Within DFT (r2SCAN), Ge impurity in strained Si(001) under Bi (ε = −4%, Δμ_Bi = −0.15 eV) is found to have an E_surf of 0.813 J/m^2, a clearing threshold in Δμ of -0.837 eV, a distance in μ from phase coexistence of 0.40 eV and a segregation energy E_seg of -0.0891 eV.